First-principles data

Ge2Sb2Se5 (Cm, #8), under uniaxial strain of +0.5% in the [100] direction
functional: evGW0@r2SCAN
remark: doubtful: the gap is so narrow that the bands may be crossed or inverted
computed electronic band gap: 0.13 eV

Sr4Ba2N3H3 (C2/m, #12)
functional: HSE06
computed electronic band gap: 2.61 eV

Al3Ga3P4N2 (P3m1, #156)
functional: HLE17
computed electronic band gap: 0.47 eV

B2 MoW, under biaxial strain of +1% in the (001) plane
functional: r2SCAN
computed electronic band gap: 0.00 eV

Pt2TiS6 (R-3, #148)
functional: HSE06+D3
computed electronic band gap: 1.85 eV

Fe3Sn4 (C2/m), at 3 GPa
functional: PBEsol
computed electronic band gap: 0.00 eV

Ni3PtBa2 (R-3m, #166), under uniaxial strain of +1% in the [0001] direction
functional: HSE06
computed electronic band gap: 0.00 eV

CH3F (P21/c)
functional: HSE12s
computed electronic band gap: 9.34 eV

Pt3VSe4Te4 (P3m1, #156), non-spin-polarized
functional: LDA
computed electronic band gap: 0.00 eV

Mo2WS2Se4 (Cm, #8), under biaxial strain of -2.4% in the (001) plane
functional: MS-B86bl
computed electronic band gap: 1.10 eV

Pb2RuCaO6 (R-3, #148), under uniaxial strain of +1.5% in the [1-100] direction
functional: HSE06
computed electronic band gap: 0.00 eV

zincite (ZnO), [11-20]–[1-100] shear strain: +2.25%
functional: TPSSh
computed electronic band gap: 1.69 eV
experimental value: unstrained ZnO (P63mc): band gap 3.2 eV (300 K)